Simulation summary

[DFT-PBEsol] Ti2Ir2CoCuAl2 in P-4m2, neutral Cu-on-Ir antisite (site 2 of 2), 32-atom cell, from the pure elements: E_form = 1.5 eV
[BLYP] In2Ga3Al3N8 in Cm, neutral Al-on-Ga antisite (site 2 of 3), 32-atom cell, from the pure elements (remark: doubtful: it includes the strain energy of another functional's geometry): E_form = -2.6 eV